Simulation summary

According to r²SCAN-D4//ωB97M-V, the gas-phase reaction Ir(EtCp)(cod) + NH3 → Ir(NH2)(cod) + EtCpH (cod: 1,5-cyclooctadiene) (remark: not checked against measurements; the saddle lies below the separated products; the barrier from the reactants' complex may be much higher) has an enthalpy of activation at 298 K (one step, relative to separated reactants) of 107.0 kJ/mol. According to rev-vdW-DF2//r²SCAN+rVV10, the reaction SiMe2Cl2 → SiC2H6* + Cl* + Cl* (SiMe2Cl2 = dichlorodimethylsilane) on bare W(110) slab (1.13 nm² cell) (remark: not checked against measurements) has a reaction energy from the separated reactants to the adsorbed products, with the surface annealed of -3.22 eV.